crystal & space group & system & method & remark & electron affinity [eV] & measured \\
\hline
(10$\bar{1}$0)-oriented wurtzite CdTe surface & - & 4.0-Å-thick slab & HSE06@PBE & - & 3.45 & CdTe (F-43m): electron affinity 4.28 eV (p-type) \\
BiSbTe3 & R3m & sheet, 3 layers & PBE+D3(BJ) & doubtful & 4.44 & - \\
ordered WTe$_{0.75}$Se$_{1.25}$ & - & ultrathin sheet & PBE & doubtful & 3.31 & - \\
AlN & - & (11-20) film, about 11 Å thick, with In for the outermost Al & rSCAN & - & 3.70 & - \\
(001)-oriented B1 PbS surface & - & 8.9-Å-thick slab & r²SCAN & - & 3.32 & PbS (Fm-3m): electron affinity 4.6 eV (300 K) \\
InTaO$_{4}$ & - & thin (001)-oriented layer, approximately 8 Å thick, with Se on the outermost O sites & PBE & - & 5.44 & - \\
(010)-oriented Ga$_{2}$Al$_{3}$P$_{2}$As$_{3}$ surface & Cm, no. 8 & 7.9-Å-thick slab & LDA & - & 4.31 & - \\
(100)-oriented Ga$_{2}$AlP$_{3}$ surface & I$\bar{4}$m2, no. 119 & 7.7-Å-thick slab & PBE+D3 & - & 4.24 & - \\
(010)-oriented Cd$_{2}$HgSTe$_{2}$ surface & Imm2, no. 44 & 8.9-Å-thick slab & PBEsol & - & 4.45 & - \\
(010)-oriented TiO$_{2}$ surface & Pnma, no. 62 & 9.4-Å-thick slab & PBE & - & 4.40 & TiO2 (phase not stated): electron affinity 4.1 eV \\
As2Se3 & P21/c & sheet, 3 layers & r²SCAN & - & 3.99 & - \\
(11$\bar{2}$0)-oriented ordered Cd$_{0.5}$Hg$_{0.5}$Te surface & P3m1, no. 156 & 4.6-Å-thick slab & LAK & - & 3.38 & - \\
(010)-oriented InGa$_{4}$P$_{3}$As$_{2}$ surface & Cm, no. 8 & 7.9-Å-thick slab & PBEsol & - & 4.09 & - \\
(010)-oriented BaAg$_{2}$TiS$_{4}$ surface & I222, no. 23 & 7.0-Å-thick slab & LDA & - & 4.61 & - \\
GeS2 & P3221 & (10-10) surface, 11.5 Å film & r²SCAN & - & 4.14 & - \\
MgCdI$_{3}$Cl & - & ultrathin sheet & HSE06@PBE & - & 3.65 & - \\
(100)-oriented ordered AlP$_{0.6}$As$_{0.4}$ surface & Imm2, no. 44 & 7.9-Å-thick slab & PBEsol & - & 4.39 & - \\
(110)-oriented Ta$_{2}$O$_{5}$ surface & Cmmm, no. 65 & 3.7-Å-thick slab & PBEsol & - & 3.96 & Ta2O5 (phase not stated): electron affinity 3.3 eV \\
Janus SnSSe & P3m1, no. 156 & ultrathin sheet, 3L & revPBE+D3(BJ) & doubtful & 4.89 & - \\
(11$\bar{2}$0)-oriented AlB$_{2}$P$_{2}$As surface & P3m1, no. 156 & 8.3-Å-thick slab & r²SCAN & - & 4.66 & - \\
(100)-oriented LaSi$_{2}$TaO$_{8}$ surface & I$\bar{4}$m2, no. 119 & 6.9-Å-thick slab & PBE & - & 4.13 & - \\
(11$\bar{2}$0)-oriented BaTaSbO$_{6}$ surface & P312, no. 149 & 8.1-Å-thick slab & PBEsol & - & 4.89 & - \\
(100)-oriented Si$_{5}$CGe$_{4}$ surface & Imm2, no. 44 & 7.5-Å-thick slab & PBEsol0 & - & 4.51 & - \\
(11$\bar{2}$0)-oriented ordered KCl$_{0.5}$I$_{0.5}$ surface & R$\bar{3}$m, no. 166 & 6.8-Å-thick slab & WC & - & 1.05 & - \\
GeSb$_{2}$STe$_{3}$ & - & ultrathin sheet & vdW-DF-C09 & doubtful & 4.23 & - \\
(100)-oriented alpha-cristobalite GeO$_{2}$ surface & - & 5.0-Å-thick slab & PBEsol & - & 4.90 & - \\
(010)-oriented Ga$_{3}$PAs$_{2}$ surface & Imm2, no. 44 & 17.8-Å-thick slab & r²SCAN & - & 4.02 & - \\
ordered In$_{0.5}$Ga$_{0.5}$Se & Cm, no. 8 & ultrathin sheet, 1 layer thick & r2SCAN+rVV10 & doubtful & 3.54 & - \\
Bi5SbTe9 & Cm & sheet, 1 layer & r2SCAN+D3(BJ) & - & 4.28 & - \\
Zn2Te3O8 & C2/c & (001) surface, 17.3 Å film & SCAN & - & 2.48 & - \\
(11$\bar{2}$0)-oriented InGaMgO$_{4}$ surface & R3m, no. 160 & 5.0-Å-thick slab & PBE & - & 4.21 & - \\
ordered Sn$_{0.5}$Ge$_{0.5}$Se & Pmc2$_{1}$, no. 26 & ultrathin sheet, 2L & HSE06@PBE & doubtful & 3.10 & - \\